Computed values

When tetragonal Ti2Ni2AlBi (I-42d) is calculated with r²SCAN, the hole effective mass mh* in the (001) plane is 2.0 m₀ and the m*h,∥c is 1.8 m₀. When monoclinic RbNa2In3Br6 (C2/m) is calculated with r2SCAN+rVV10, the hole mass mh at 13 degrees from [10−1] is 2.3 m₀, the hole mass along the b-axis is 2.9 m₀ and the hole mass mh at 28 degrees from [101] is 5.4 m₀. We ran r2SCAN+rVV10 on monoclinic C7H5FO2 (P2_1/c) and found that its hole mass along the b-axis is 2.1 m₀ and its hole mass 2° off the a-axis is 10 m₀. When monoclinic Rb2UI4Cl2 (C2/m) is calculated with r2SCAN+U, the hole mass along the b-axis is 1.3 m₀, the hole mass mh at 9 degrees from [101] is 1.4 m₀ and the hole mass mh at 28 degrees from [10−1] is 2.9 m₀.